Q: What does transition-state theory on rev-vdW-DF2//r²SCAN+rVV10 (no better than guessing on published processes) give for the initial uptake of MoO2Cl2 after the inhibitor bis(dimethylamino)dimethylsilane (100 Pa; a layer with a one-molecule gap in each cell wherever it stays) on bare Mo(110) versus amorphous SiO2 with 4.1 OH per nm² (precursor at 10 Pa) (remark: this method missed its lab check on sticking probabilities; first steps on ideal surfaces, not a film's selectivity; one patch of a glass that a learned potential made; the slab has a lower form; this approach missed its lab check on selectivity; uptake on Mo(110) is rough)?
A: The log10 of the Mo(110)/SiO2 uptake rate ratio at 250 °C is 7.4.

Q: What does r²SCAN + Boltzmann transport with a constant relaxation time give for tetragonal Au2Nb3 (#139) (r2SCAN-relaxed structure) (remark: this method missed its lab check on Hall coefficients for a constant mean free path)?
A: The ordinary low-field Hall coefficient RH for B ∥ a at 295 K (negative for electrons) is 2.28 ×10⁻¹⁰ m³/C, the weak-field ordinary Hall constant at 295 K for a c-axis field (positive if hole-like) is 1.68 ×10⁻¹⁰ m³/C and the orientationally averaged weak-field ordinary Hall coefficient at 295 K is 2.08 ×10⁻¹⁰ m³/C.

Task: estimate the rev-vdW-DF2 result for the reaction 55/14 Ni2Si(s) + NiCl2(g) → 2/7 Ni31Si12(s) + 1/2 SiCl4(g) (remark: this method missed its lab check, putting depositions too far uphill).
Answer: electronic energy of reaction -2.46 eV, Gibbs free energy change at 200 °C for gaseous reactants and products each at 1 bar -1.95 eV, Gibbs free energy change at 300 °C for gaseous reactants and products each at 1 bar -1.85 eV and Gibbs free energy change at 400 °C for gaseous reactants and products each at 1 bar -1.75 eV

Q: What does r²SCAN-D4//ωB97X-D3(BJ) give for the reaction RhH2F(g) → RhHF(g) + H(g) (remark: not checked against measurements; a species has a lower, rearranged form)?
A: The bond dissociation energy (BDE) at 0 K is 2.86 eV.